Calculated properties

The (010) facet of Ta₅Mo (#65) (6.9 Å thick film) was studied in HSE06 (remark: doubtful: it includes the strain energy of another functional's geometry), where its specific surface energy equals 2.77 J m-2.
Within HSE06, the (110) facet of TiPdNiAl (#216) (6.4 Å thick film) (remark: doubtful: it includes the strain energy of another functional's geometry) is found to have a specific surface energy of 1.66 J m-2.